Calculated properties

crystal & system & functional & remark & energy change on moving the solute from an interstitial site in bulk Ir to the segregation site [eV] \\
\hline
H at the fcc Ir Σ7 (321)[-111] symmetric tilt GB & most stable interstitial site, solute coverage of 1 atom per 0.83 nm² & DFT-r2SCAN & this method missed its lab check & -0.75 \\